Computed values

crystal  space group  case  functional  remark  result
IrMo₂Pd₅  #38  +1.12% shear strain between [100] and [001]  DFT-PBEsol  -  density of states within about 0.2 eV of the Fermi level 0.781 states/eV per atom; energy relative to the unstrained cell 0.453 meV/atom; shear stress 0.896 GPa
Sc4Au3In  R-3m  -1% biaxial strain in the (10-10) plane  DFT-r2SCAN  -  density of states within about 0.2 eV of the Fermi level 0.659 states/eV per atom; energy relative to the unstrained cell 1.962 meV/atom; mean in-plane stress, positive in tension -1.599 GPa
HfNi₅  #65  +3% biaxial strain in the (100) plane  DFT-r2SCAN  doubtful: the average over energy may be far from the value at the Fermi level itself, and can even change the other way  density of states within about 0.2 eV of the Fermi level 1.012 states/eV per atom
Ag₂Co₃Ir  #10  -  PBEsol+SOC  -  density of states within about 0.2 eV of the Fermi level 1.337 states/eV per atom; largest spin moment on one atom 1.808 μB; largest orbital moment on one atom, in size 0.132 μB
Ca₄Fe  #221  -  DFT (LDA)  -  density of states within about 0.2 eV of the Fermi level 1.199 states/eV per atom; spin polarisation near the Fermi level -41.01 %; largest spin moment on one atom 2.218 μB
Ag₂Al₃Ta  #99  -  DFT-r2SCAN  -  density of states within about 0.2 eV of the Fermi level 0.408 states/eV per atom
NbIrCo2  P4/mmm  -0.8% biaxial strain in the (110) plane  r2SCAN+rVV10  -  density of states within about 0.2 eV of the Fermi level 0.676 states/eV per atom; mean Fermi velocity 3.469 10⁵ m/s; energy relative to the unstrained cell 3.051 meV/atom; mean in-plane stress, positive in tension -4.702 GPa
Ta₂TiW₃  #123  -  DFT-r2SCAN  -  density of states within about 0.2 eV of the Fermi level 1.027 states/eV per atom
CoNi₄Zr  #216  at 2.5 GPa  r2SCAN+SOC  -  density of states within about 0.2 eV of the Fermi level 0.641 states/eV per atom; largest spin moment on one atom 1.828 μB; largest orbital moment on one atom, in size 0.073 μB
CGe₃  #12  -  DFT-r2SCAN  -  density of states within about 0.2 eV of the Fermi level 0.048 states/eV per atom
CuNiO₂  #12  +1% biaxial strain in the (001) plane, other dimensions held  DFT-PBEsol  -  density of states within about 0.2 eV of the Fermi level 0.308 states/eV per atom; mean Fermi velocity 2.431 10⁵ m/s; spin polarisation near the Fermi level 83.46 %; largest spin moment on one atom 1.115 μB; energy relative to the unstrained cell 2.310 meV/atom; mean in-plane stress, positive in tension 3.886 GPa
Ti6CuSn2  P-62m  -  optB88-vdW  -  density of states within about 0.2 eV of the Fermi level 1.146 states/eV per atom
SrIrRhO6  P312  -  DFT (LDA)  -  density of states within about 0.2 eV of the Fermi level 0.939 states/eV per atom; largest spin moment on one atom 0.000 μB
La₄Se₃Sn  #139  -  optB88-vdW  -  density of states within about 0.2 eV of the Fermi level 0.492 states/eV per atom
TiPtS2Se2  P-3m1  at 6 GPa  r2SCAN+rVV10  -  density of states within about 0.2 eV of the Fermi level 0.202 states/eV per atom
Hf₂W₃  #166  -  r2SCAN+SOC  -  density of states within about 0.2 eV of the Fermi level 0.888 states/eV per atom
Cu4S3O  I-42m  at 7.5 GPa  TPSS  -  density of states within about 0.2 eV of the Fermi level 0.413 states/eV per atom
CN₃VW₃  #187  -  DFT-HSE06  -  density of states within about 0.2 eV of the Fermi level 0.345 states/eV per atom
B2 zirconium cobalt  #221  -  rev-vdW-DF2+SOC  not the ground state  density of states within about 0.2 eV of the Fermi level 1.230 states/eV per atom; largest spin moment on one atom 0.626 μB; largest orbital moment on one atom, in size 0.037 μB
GeHf₂N  #194  +2.4% biaxial strain in the (0001) plane, other dimensions held  DFT-r2SCAN  -  density of states within about 0.2 eV of the Fermi level 0.372 states/eV per atom; energy relative to the unstrained cell 19.30 meV/atom; mean in-plane stress, positive in tension 8.084 GPa
HfNi₂Pt  #123  on the lattice of HfPtPd2  DFT-r2SCAN  -  density of states within about 0.2 eV of the Fermi level 0.297 states/eV per atom; mean Fermi velocity 2.516 10⁵ m/s; largest spin moment on one atom 0.000 μB
PbGe4C  I-4m2  at 3 GPa  DFT-r2SCAN  -  density of states within about 0.2 eV of the Fermi level 0.249 states/eV per atom
As₂GaIn₂Sb  #156  +1.6% uniaxial strain along [0001], other dimensions held  optB86b-vdW  -  density of states within about 0.2 eV of the Fermi level 0.080 states/eV per atom
NbWRhAl  P4mm  -  HISS+SOC  -  density of states within about 0.2 eV of the Fermi level 0.535 states/eV per atom; mean Fermi velocity 3.721 10⁵ m/s